bismuth trisulfide, sheet, isotropic in-plane strain of -2%
functional: GGA-PBEsol
remark: without LO-TO splitting
top zone-centre optical mode: 292 1/cm

orthorhombic scandium orthotantalate (space group Pnc2, no. 30), +1.6% [001] uniaxial strain
functional: MACE-MPA-0 (machine-learned potential)
remark: without LO-TO splitting
top zone-centre optical mode: 821 1/cm

orthorhombic titanium orthosilicate (space group Cmmm, no. 65), +1.6% [100] uniaxial strain
functional: GGA-PBE
remark: without LO-TO splitting
top zone-centre optical mode: 819 1/cm

rutile titania, -3% isotropic strain within the (001) plane
functional: Buckingham (force field)
remark: without LO-TO splitting
top zone-centre optical mode: 965 1/cm
experiment: unstrained TiO2 (rutile, P42/mnm): highest zone-centre phonon = 826 cm⁻¹ (B2g, highest Raman-active mode)

monoclinic ordered InP0.4As0.6 (space group C2, no. 5)
functional: PET-OMat-S+D3(BJ) (machine-learned potential)
remark: without LO-TO splitting
top zone-centre optical mode: 316 1/cm

Cu2GaAlO4 (space group P-3m1), +1% biaxial strain in the (0001) plane
functional: r²SCAN
remark: without LO-TO splitting
top zone-centre optical mode: 786 1/cm

Sn3Ge3N8 (space group P-6)
functional: SevenNet-l3i5 (machine-learned potential)
remark: without LO-TO splitting
top zone-centre optical mode: 798 1/cm

SrCl2 (space group Pnnm)
functional: GGA-PBEsol
remark: without LO-TO splitting
top zone-centre optical mode: 230 1/cm

Ga3As2Sb (space group Imm2), -2% biaxial strain in the (100) plane
functional: GGA-PBEsol
remark: without LO-TO splitting
top zone-centre optical mode: 278 1/cm

tetragonal Ag1 Al3 (space group P4/mmm, no. 123), -2% isotropic strain within the (001) plane
functional: EAM (force field)
remark: without LO-TO splitting
top zone-centre optical mode: 285 1/cm

zirconium(IV) sulfide, sheet
functional: DFT-LDA
remark: without LO-TO splitting
top zone-centre optical mode: 350 1/cm

tetragonal In1 Mo1 S8 Si1 Y1 (space group I-4m2, no. 119)
functional: PET-MAD-S 1.6 (machine-learned potential)
remark: without LO-TO splitting
top zone-centre optical mode: 538 1/cm